Sr2Pd(OH)8 (space group P21/c) by r²SCAN → me* (2° from a*) 1.4 m0, me* at 2° from c 4.9 m0, me* along b 25 m0
SnMgBa2Se5 (space group Cmc2_1, No. 36) by r²SCAN+rVV10 → electron mass parallel to the a-axis 0.14 m0, electron mass parallel to the c-axis 0.22 m0, me* along b 0.51 m0
CrTi3Sb2(PO4)6 (space group P1) by r²SCAN+U → effective mass of electrons (16° from the normal to the a–c plane) 11 m0, electron effective mass at 9° from the a axis 27 m0
MnHfF6 (space group C2/m) by r²SCAN+U+rVV10 → electron mass 2° off the [101] direction 0.59 m0, electron mass 2° off the [10−1] direction 0.65 m0, me* along b 0.84 m0
Sr8P5Br (space group I-4, No. 82) by r²SCAN+rVV10 → ab-plane effective electron mass 1.9 m0, electron mass parallel to the c-axis 0.28 m0
stannite-type SnCoCu2Se4 by r²SCAN → ab-plane effective electron mass 0.62 m0, electron mass parallel to the c-axis 1.9 m0
Li2KAsBr6 (space group R-3, No. 148) by r²SCAN+rVV10 → ab-plane effective electron mass 3.1 m0, electron mass parallel to the c-axis 5.8 m0
ScIBr2 (space group C2/m, No. 12) by r²SCAN+rVV10 → electron mass 13° off the [101] direction 1.4 m0, me* along b 1.6 m0, electron mass 12° off the [10−1] direction 3.2 m0
Ca2P2O7 (space group C2/m, No. 12) by r²SCAN → electron effective mass along [10−1] 0.50 m0, me* along b 0.55 m0, electron mass 23° off the [101] direction 0.59 m0
Cu2BiYSr2O7 (space group Ima2, No. 46) by r²SCAN → me* along b 0.70 m0, electron mass parallel to the c-axis 0.71 m0, electron mass parallel to the a-axis 7.0 m0
InScMnTe3 (space group Cmcm, No. 63) by r²SCAN+rVV10 → electron mass parallel to the c-axis 1.2 m0, me* along b 1.8 m0, electron mass parallel to the a-axis 2.5 m0
GaAlP2S8 (space group P222) by r²SCAN+rVV10 → electron mass parallel to the a-axis 1.5 m0, electron mass parallel to the c-axis 4.1 m0, me* along b 4.4 m0
ZrNpLi2O6 (space group R3, No. 146) by r²SCAN → ab-plane effective electron mass 4.8 m0, electron mass parallel to the c-axis 4.2 m0
PbCdSe2O6 (space group R-3, No. 148) by r²SCAN → ab-plane effective electron mass 0.76 m0, electron mass parallel to the c-axis 0.66 m0
C4H12N6O4S2 (space group C2/c) by r²SCAN+rVV10 → electron mass parallel to the c-axis 3.1 m0, me* along b 3.8 m0
SnNa2Br6 (space group P-31m, No. 162) by r²SCAN+rVV10 → ab-plane effective electron mass 0.77 m0, electron mass parallel to the c-axis 0.59 m0
In5Ba2P5 (space group Pnma, No. 62) by r²SCAN+rVV10 → me* along b 0.27 m0, electron mass parallel to the c-axis 0.57 m0, electron mass parallel to the a-axis 1.5 m0
C19H13BrOS (space group P-1, No. 2) by r²SCAN+rVV10 → electron mass 6° off the [1−10] direction 2.5 m0, me* at 12° from c 8.4 m0, electron mass 24° off the [111] direction 11 m0
LiK2SbBr6 (space group R-3, No. 148) by r²SCAN+rVV10 → ab-plane effective electron mass 0.99 m0, electron mass parallel to the c-axis 0.88 m0
Ba3Bi2(PO4)4 (space group C2/c) by r²SCAN → electron mass parallel to the c-axis 3.1 m0, me* along b 11 m0
SnAg2BaSeS3 (space group P1, No. 1) by r²SCAN+rVV10 → electron effective mass along [011] 0.22 m0, electron effective mass along [101] 0.31 m0, electron effective mass along [110] 0.47 m0
In6IBr5 (space group C2/m, No. 12) by r²SCAN+rVV10 → electron mass 3° off the [101] direction 0.16 m0, me* along b 0.27 m0, electron mass 9° off the [10−1] direction 0.65 m0
VPO5H (space group P-1, No. 2) by r²SCAN+U → me* at 13° from c 2.0 m0, electron effective mass at 3° from the b axis 2.7 m0, me* (2° from a*) 19 m0
CsCrSnF6 (space group Cm) by r²SCAN+U → me* along b 4.1 m0, electron effective mass at 6° from the a axis 6.9 m0, electron m* at 6° relative to the a–b plane normal 11 m0